{"compound": "CsCl-type LaAg", "space_group": "Pm-3m", "system": "DFT-r2SCAN optimised crystal structure", "method": "PBEsol + Boltzmann transport with a constant relaxation time", "remark": "the same calculation in r2SCAN missed its lab check on Hall coefficients for a constant mean free path; the lattice has imaginary phonons at 295 K in one or more functionals", "low-field Hall coefficient R0 at T = 295 K [×10⁻¹⁰ m³/C]": 1.35}
{"compound": "YCuIn", "space_group": "P-62m", "system": "DFT-r2SCAN optimised crystal structure", "method": "LAK + Boltzmann transport with a constant relaxation time", "remark": "the same calculation in r2SCAN missed its lab check on Hall coefficients for a constant mean free path; so anisotropic that a polycrystal's value can lie far from the mean", "weak-field ordinary Hall coefficient at 295 K with the magnetic field along the a axis [×10⁻¹⁰ m³/C]": 2.48, "low-field ordinary Hall coefficient RH at 295 K for B ∥ c [×10⁻¹⁰ m³/C]": 22.8, "ordinary ⟨RH⟩ (295 K, B → 0, orientation average) [×10⁻¹⁰ m³/C]": 9.24}
{"compound": "fcc cesium", "system": "DFT-r2SCAN optimised crystal structure", "method": "r2SCAN+SOC + Boltzmann transport with a constant mean free path", "remark": "the same calculation in r2SCAN missed its lab check", "low-field Hall coefficient R0 at T = 295 K [×10⁻¹⁰ m³/C]": -7.62}
{"compound": "Cd3In", "space_group": "Pm-3m", "method": "RPBE + Boltzmann transport with electron-phonon scattering", "remark": "the same calculation in r2SCAN missed its lab check on Hall coefficients for a constant mean free path; the lattice has imaginary phonons at 295 K in one or more functionals", "low-field Hall coefficient R0 at T = 295 K [×10⁻¹⁰ m³/C]": -0.936, "295 K carrier Hall mobility (phonon scattering only) [cm²/(V s)]": 6.6}
{"compound": "YOsB2", "space_group": "Pnma", "system": "at the r2SCAN equilibrium geometry, lattice constants ordered b < a < c", "method": "LAK + Boltzmann transport with a constant relaxation time", "remark": "the same calculation in r2SCAN missed its lab check on Hall coefficients for a constant mean free path; a component's sign depends on the scattering that is assumed", "weak-field ordinary Hall coefficient at 295 K with the magnetic field along the a axis [×10⁻¹⁰ m³/C]": -23.7, "low-field ordinary Hall constant at 295 K for a field applied along the b direction (positive if hole-like) [×10⁻¹⁰ m³/C]": -5.23, "low-field ordinary Hall coefficient RH at 295 K for B ∥ c [×10⁻¹⁰ m³/C]": -6.90, "ordinary ⟨RH⟩ (295 K, B → 0, orientation average) [×10⁻¹⁰ m³/C]": -11.9}
{"compound": "YNi2P2", "space_group": "I4/mmm", "system": "DFT-r2SCAN optimised crystal structure", "method": "HSE06 + Boltzmann transport with a constant relaxation time", "remark": "the same calculation in r2SCAN missed its lab check on Hall coefficients for a constant mean free path", "weak-field ordinary Hall coefficient at 295 K with the magnetic field along the a axis [×10⁻¹⁰ m³/C]": 1.27, "low-field ordinary Hall coefficient RH at 295 K for B ∥ c [×10⁻¹⁰ m³/C]": 1.47, "ordinary ⟨RH⟩ (295 K, B → 0, orientation average) [×10⁻¹⁰ m³/C]": 1.34}
{"compound": "BaCu2As2", "space_group": "I4/mmm", "system": "DFT-r2SCAN optimised crystal structure", "method": "r2SCAN + Boltzmann transport with a constant relaxation time", "remark": "this method missed its lab check on Hall coefficients for a constant mean free path", "weak-field ordinary Hall coefficient at 295 K with the magnetic field along the a axis [×10⁻¹⁰ m³/C]": 2.97, "low-field ordinary Hall coefficient RH at 295 K for B ∥ c [×10⁻¹⁰ m³/C]": 0.922, "ordinary ⟨RH⟩ (295 K, B → 0, orientation average) [×10⁻¹⁰ m³/C]": 2.29}
{"compound": "Pd5InSe", "space_group": "P4/mmm", "system": "DFT-r2SCAN optimised crystal structure", "method": "r2SCAN+SOC + Boltzmann transport with a constant mean free path", "remark": "the same calculation in r2SCAN missed its lab check", "weak-field ordinary Hall coefficient at 295 K with the magnetic field along the a axis [×10⁻¹⁰ m³/C]": -5.57, "low-field ordinary Hall coefficient RH at 295 K for B ∥ c [×10⁻¹⁰ m³/C]": -4.51, "ordinary ⟨RH⟩ (295 K, B → 0, orientation average) [×10⁻¹⁰ m³/C]": -5.22}